Computed values

With harmonic transition-state theory on RPBE//rev-vdW-DF2, we obtain for Mo(acac)3* → Mo(CH3C(O)CC(CH3)O)(acac)2* + H* on C2H5-modified Mo(110) (C2H5 coverage 3.4 nm⁻²) (1.75 nm² cell, acac: acetylacetonate) (remark: may be too fast, as any rise to the separated fragments isn't counted; the reactant is unbound in this method, so this means little) a log10 kf(200 °C) in s⁻¹ of 12.6, a log10 kf(300 °C) in s⁻¹ of 12.7 and a log10 kf(400 °C) in s⁻¹ of 12.9.